crystal & space group & theory & average of the 4 shortest interatomic distances from the O site [Å] \\
\hline
MgCd3Zn2O6 & Cm & hybrid DFT (HSE06) & 2.098 \\